DFT results

Calculations on the reaction Zr(dmae)* + 3 F* → Zr vacancy + ZrF3(dmae)(g) (dmae = 2-dimethylaminoethoxide) at a top Zr atom (originally bonded to 6 F; already out on the surface, 6.4 Å from its lattice site) on fluorinated (1̄11) surface of monoclinic ZrO₂ with 18.0 F atoms per nm² (in a rebuilt form of the surface, 1.33 nm² cell) with HSE06-D3(BJ)//r2SCAN+rVV10 (remark: not checked against measurements; the surface has many rebuilt forms, and lower ones may exist; the surface is metastable, as it has a lower form) yield an energy to desorb the etch product of 3.17 eV.

Calculations on the reaction Ca(Me2amd)2* → Ca vacancy + Ca(Me2amd)2(g) (Me2amd = N,N'-dimethylacetamidinate) at a top Ca atom (originally bonded to 7 F) on CaF₂(111) (1.52 nm² cell) with rev-vdW-DF2//r2SCAN+rVV10 (remark: not checked against measurements; a state may be metastable) yield an energy to desorb the etch product of 4.05 eV.

Calculations on the reaction Al(dmae)* + 2 F* → Al vacancy + AlF2(dmae)(g) (dmae = 2-dimethylaminoethoxide) at a top Al atom (originally bonded to 6 F) on 6-fold site of α-AlF₃(011̄2) (1.92 nm² cell) with RPBE//r2SCAN+rVV10 (remark: not checked against measurements) yield an energy to desorb the etch product of 2.27 eV.

Calculations on the reaction CuI* → Cu vacancy + CuI(g) at a top Cu atom (originally bonded to 3 Cl) on CuCl(110) (1.60 nm² cell) with RPBE//r2SCAN+rVV10 (remark: not checked against measurements; the whole slab distorted, so it may not be the real surface) yield an energy to desorb the etch product of 1.63 eV.

Calculations on the reaction La(dmpe)* + 3 Cl* → La vacancy + LaCl3(dmpe)(g) (dmpe = 1,2-bis(dimethylphosphino)ethane) at a top La atom (originally bonded to 8 Cl) on LaCl₃(101̄0) (1.96 nm² cell) with r2SCAN+rVV10 (remark: not checked against measurements) yield an energy to desorb the etch product of 5.10 eV.

With ωB97M-V//r2SCAN+rVV10, we obtain for the reaction Zr(py)* + 4 F* → Zr vacancy + ZrF4(py)(g) (py = pyridine) at a top Zr atom (originally bonded to 6 F) on glassy ZrF₄ (1.39 nm² cell) (remark: not checked against measurements; one site of one small amorphous model) an energy to desorb the etch product of 3.45 eV.

Calculations on the reaction Ga(OiPr)3* + 3 H* (on O) → Ga vacancy holding 3 H + Ga(OiPr)3(g) at a top Ga atom (originally bonded to 3 O) on β-Ga₂O₃ (010), clean surface (1.37 nm² cell) with HSE06-D3(BJ)//r2SCAN+rVV10 (remark: not checked against measurements; the surface is metastable, as it has a lower form) yield an energy to desorb the etch product of 4.98 eV.

With r2SCAN+rVV10, we obtain for the reaction Ga(dmae)* + 2 F* → Ga vacancy + GaF2(dmae)(g) (dmae = 2-dimethylaminoethoxide) at a top Ga atom (originally bonded to 5 F) on (011̄2) GaF₃ at the fivefold site (2.01 nm² cell) (remark: not checked against measurements) an energy to desorb the etch product of 5.21 eV.

With rev-vdW-DF2//r2SCAN+rVV10, we obtain for the reaction Fe(NH3)2* + 2 Cl* → Fe vacancy + FeCl2(NH3)2(g) at a top Fe atom (originally bonded to 5 Cl) on FeCl₂(101̄4) (1.50 nm² cell) (remark: not checked against measurements; includes a rearrangement of the surface; its electronic state is in doubt; the vacancy's form may be peculiar to r2SCAN+rVV10) an energy to desorb the etch product of 1.30 eV.

Calculations on the reaction Cu(NH3)* + Br* → Cu vacancy + CuBr(NH3)(g) at a top Cu atom (originally bonded to 3 Br) on CuBr(110) (1.78 nm² cell) with r2SCAN+rVV10 (remark: not checked against measurements; the whole slab distorted, so it may not be the real surface) yield an energy to desorb the etch product of 1.79 eV.

Calculations on the reaction Sc(NMe2)3* → Sc vacancy + Sc(NMe2)3(g) at a top Sc atom (originally bonded to 5 F) on ScF3(100) at its fivefold site (1.62 nm² cell) with HSE06-D3(BJ)//r2SCAN+rVV10 (remark: not checked against measurements; a state may be metastable; includes a rearrangement of the surface; the vacancy's form may be peculiar to r2SCAN+rVV10) yield an energy to desorb the etch product of 5.37 eV.

Calculations on the reaction YCl3(TMEDA)* + 3 H* (on O) → Y vacancy holding 3 H + YCl3(TMEDA)(g) (TMEDA = tetramethylethylenediamine) at a top Y atom (originally bonded to 5 O) on clean Y₂O₃(111) surface of the bixbyite phase (1.94 nm² cell) with HSE06-D3(BJ)//r2SCAN+rVV10 (remark: not checked against measurements; a state may be metastable) yield an energy to desorb the etch product of 6.29 eV.

With RPBE//r2SCAN+rVV10, we obtain for the reaction Sn(CF3COO)2* + 2 F* → Sn vacancy + SnF2(CF3COO)2(g) at a top Sn atom (originally bonded to 6 F) on SnF₄(001) (1.65 nm² cell) (remark: not checked against measurements; a state may be metastable) an energy to desorb the etch product of 1.02 eV.

With ωB97M-V//r2SCAN+rVV10, we obtain for the reaction Mg(NH2)* + F* → Mg vacancy + MgF(NH2)(g) at a top Mg atom (originally bonded to 5 F) on MgF₂(110) (1.58 nm² cell) (remark: not checked against measurements; a state may be metastable) an energy to desorb the etch product of 5.47 eV.

With HSE06-D3(BJ)//r2SCAN+rVV10, we obtain for the reaction Ti(HCOO)* + 3 F* → Ti vacancy + TiF3(HCOO)(g) at a top Ti atom (originally bonded to 4 O and 2 F) on fluorinated anatase TiO₂(101), with 10.3 F per nm² (1.16 nm² cell) (remark: not checked against measurements) an energy to desorb the etch product of 3.68 eV.

Calculations on the reaction Cd(HCOO)* + F* → Cd vacancy + CdF(HCOO)(g) at a top Cd atom (originally bonded to 7 F) on CdF₂(111) (1.50 nm² cell) with ωB97M-V//r2SCAN+rVV10 (remark: not checked against measurements; a state may be metastable) yield an energy to desorb the etch product of 4.62 eV.

Calculations on the reaction MgCl2(THF)2* + 2 H* (on O) → Mg vacancy holding 2 H + MgCl2(THF)2(g) at a top Mg atom (originally bonded to 5 O) on clean MgO(100) (1.41 nm² cell) with r2SCAN+rVV10 (remark: not checked against measurements; a state may be metastable) yield an energy to desorb the etch product of 2.45 eV.